Computed values

With PBEsol, we obtain for AlInPSb in Pmm2 (+0.75% uniaxial strain along [100]) a largest Al–ligand distance in the first coordination shell of 2.635 angstrom and a ⟨ε⊥⟩ of -0.207 %.

Calculations on Al₂TaTi in Pmmm (at 1.5 GPa) with PBEsol yield a largest Al–ligand distance in the first coordination shell of 2.838 angstrom and a dilatation ΔV/V of -1.011 %.

With PBEsol, we obtain for Al₆NbTi in C2/m (-2.4% biaxial strain in the (100) plane) a largest Al–ligand distance in the first coordination shell of 2.883 angstrom and a strain component in the direction normal to (100) of 0.912 %.

Calculations on AuAl2Bi2 in C2/c (+1% uniaxial strain along [001]) with PBEsol yield a largest Al–ligand distance in the first coordination shell of 2.602 angstrom and a ⟨ε⊥⟩ of -0.328 %.

Calculations on AlInPAs in Pmm2 (at 1 GPa) with PBE yield a largest Al–ligand distance in the first coordination shell of 2.472 angstrom and a dilatation ΔV/V of -1.506 %.

With PBE, we obtain for AlGa₅N₆ in Cm (+1.5% biaxial strain in the (100) plane) a largest Al–ligand distance in the first coordination shell of 1.935 angstrom and a strain component in the direction normal to (100) of -0.854 %.

With PBEsol, we obtain for Al₄Cu₃Ni in Pmmm (+2.4% uniaxial strain along [100]) a largest Al–ligand distance in the first coordination shell of 2.965 angstrom and a ⟨ε⊥⟩ of -1.064 %.

Calculations on AlGa₃O₆ in Cm (at 4 GPa) with PBE yield a largest Al–ligand distance in the first coordination shell of 1.810 angstrom and a dilatation ΔV/V of -2.355 %.

With PBE, we obtain for orthorhombic Al₆Mn (+0.75% biaxial strain in the (001) plane) a largest Al–ligand distance in the first coordination shell of 3.002 angstrom and a strain component in the direction normal to (001) of -0.525 %.

With PBE, we obtain for AlIn₂N₃ in Cmc2₁ (+1% biaxial strain in the (001) plane) a largest Al–ligand distance in the first coordination shell of 1.987 angstrom and a strain component in the direction normal to (001) of -0.673 %.

With PBEsol, we obtain for Ni2AgCuAl2 in Amm2 (+2.4% biaxial strain in the (001) plane) a largest Al–ligand distance in the first coordination shell of 3.157 angstrom and a strain component in the direction normal to (001) of -1.255 %.

Calculations on Al₃B₅N₈ in Pmm2 with rev-vdW-DF2 yield a largest Al–ligand distance in the first coordination shell of 1.882 angstrom.

With PBEsol, we obtain for CoCu3Al5 in P2/m (at 4 GPa) a largest Al–ligand distance in the first coordination shell of 2.901 angstrom and a dilatation ΔV/V of -3.483 %.

Calculations on Al₄AgNiCo₂ in Pmmm with PBEsol yield a largest Al–ligand distance in the first coordination shell of 3.043 angstrom.

Calculations on Al₃YLa₂O₉ in Cmmm (+1% biaxial strain in the (001) plane) with PBE yield a largest Al–ligand distance in the first coordination shell of 1.927 angstrom and a strain component in the direction normal to (001) of -0.712 %.

Calculations on Mn4Al11 in P-1 (+3.6% biaxial strain in the (100) plane) with PBE yield a largest Al–ligand distance in the first coordination shell of 3.047 angstrom and a strain component in the direction normal to (100) of -1.669 %.